DFT results

PET-OMat-S (machine-learned potential) run on Sc5SbTe4 in I4/m finished: C44 = 13.98 GPa, ν_VRH = 0.315, polycrystalline longitudinal sound velocity = 4.156 km s⁻¹, polycrystalline shear wave velocity = 2.162 km s⁻¹, θD from elastic constants = 244.1 K
EAM (force field) run on Fe-Pt-Co-Ni compound Fe2PtCo4Ni2 in C2/m finished: mean atomic volume = 11.4 Å³/atom
r2SCAN+SOC run on lanthanum gold aluminum germanide La2AuAl6Ge4 in R-3m, (10-11) slab, d_slab = 7.3 Å finished: calculated band gap Eg = 0.00 eV
TM run on ruthenium boride Ru2B3 in P63/mmc, Br dopant on a B site (6-fold site), 1-in-24 replacement finished: density of electronic states g(E) within roughly 0.4 eV on either side of the Fermi level = 0.370 states/eV per atom
LDA run on B2 TiRu in Pm-3m, Sc substituting for Ru, 25% Sc finished: density of electronic states g(E) within roughly 0.4 eV on either side of the Fermi level = 0.967 states/eV per atom
r2SCAN run on Ti3InN in Cmmm, neutral N vacancy, 30-atom cell, from the pure elements finished: defect formation enthalpy ΔHf = 4.97 eV
HSE06 run on Ti-Nb-Zn compound TiNbZn4 in F-43m, Ag dopant on a Zn site, 1-in-16 replacement finished: density of electronic states g(E) within roughly 0.4 eV on either side of the Fermi level = 0.799 states/eV per atom
r2SCAN run on yttrium scandium indium nitride YSc2In3N6 in Pmm2, neutral Y on the In site (site 1 of 3), 24-atom supercell, elemental reference states finished: defect formation enthalpy ΔHf = -3.99 eV